* MgCdZn2Te4 (No. 156), (11-20) facet, t_film = 8.8 Å: r2SCAN calculated smallest direct gap 2.531 eV